Computed values

In2SiSe3 (P-1, triclinic) by r2SCAN+rVV10 => mass density 4.96 g/cm3, energy above the lowest-energy combination of other phases 149 meV per atom, energy of cohesion 3.47 eV/atom
La2CdPdO6 (P21/c) by DFT-r2SCAN => mass density 7.26 g/cm3, energy above the lowest-energy combination of other phases -38 meV per atom, energy of cohesion 5.32 eV/atom
Zr5TiNi6SiAs5 (P21/m) by DFT-r2SCAN => mass density 7.75 g/cm3, energy of cohesion 5.38 eV/atom, D(EF) 0.513 per eV per atom
LaY2AuO6 (P-1, triclinic) by DFT-r2SCAN => mass density 7.16 g/cm3, energy above the lowest-energy combination of other phases 23 meV per atom, energy of cohesion 6.22 eV/atom
Ti3O (P-31c, trigonal) by DFT-r2SCAN => mass density 4.91 g/cm3, energy above the lowest-energy combination of other phases 6 meV per atom, energy of cohesion 5.75 eV/atom, D(EF) 0.53 per eV per atom
MnCoNiGe (P42/mmc) by DFT-r2SCAN => mass density 8.56 g/cm3, energy above the lowest-energy combination of other phases 2 meV per atom, energy of cohesion 4.42 eV/atom, D(EF) 0.28 per eV per atom
TiO2 (C2/m, monoclinic) by DFT-r2SCAN => mass density 3.48 g/cm3, energy above the lowest-energy combination of other phases 58 meV per atom, energy of cohesion 6.72 eV/atom; vs experiment: TiO2 (phase not stated): cohesive energy 6.47 eV per atom; TiO2 (α): density 4.14 g/cm³
Cu15Sb4BS20 (I-4, tetragonal) by DFT-r2SCAN => mass density 4.69 g/cm3, energy above the lowest-energy combination of other phases 20 meV per atom, energy of cohesion 3.66 eV/atom, D(EF) 0.32 per eV per atom
PtInSn (F-43m, cubic) by DFT-r2SCAN => mass density 10.72 g/cm3, energy above the lowest-energy combination of other phases -8 meV per atom, energy of cohesion 4.34 eV/atom, D(EF) 0.30 per eV per atom
Ti3Te2O12 (P321, trigonal) by DFT-r2SCAN => mass density 4.72 g/cm3, energy above the lowest-energy combination of other phases 34 meV per atom, energy of cohesion 5.26 eV/atom
Li17EuTa18O35N (Cm) by DFT-r2SCAN => mass density 9.67 g/cm3, energy above the lowest-energy combination of other phases 52 meV per atom, energy of cohesion 6.36 eV/atom
Y5Ni10Al2 (Cm, monoclinic) by DFT-r2SCAN => mass density 6.58 g/cm3, energy above the lowest-energy combination of other phases 44 meV per atom, energy of cohesion 4.79 eV/atom, D(EF) 0.53 per eV per atom
MgHf2N3 (Pnma, orthorhombic) by DFT-r2SCAN => mass density 10.46 g/cm3, energy above the lowest-energy combination of other phases 5 meV per atom, energy of cohesion 6.57 eV/atom, D(EF) 0.15 per eV per atom
Hf11N12 (R-3m, rhombohedral) by DFT-r2SCAN => mass density 13.06 g/cm3, energy above the lowest-energy combination of other phases 121 meV per atom, energy of cohesion 7.39 eV/atom, D(EF) 0.30 per eV per atom
NiRh4Ga3 (Pmmm, orthorhombic) by DFT-r2SCAN => mass density 10.65 g/cm3, energy above the lowest-energy combination of other phases 13 meV per atom, energy of cohesion 4.95 eV/atom, D(EF) 0.32 per eV per atom
Th7Ge2Si11 (Pm) by DFT-r2SCAN => mass density 8.09 g/cm3, energy above the lowest-energy combination of other phases 15 meV per atom, energy of cohesion 5.68 eV/atom, D(EF) 0.46 per eV per atom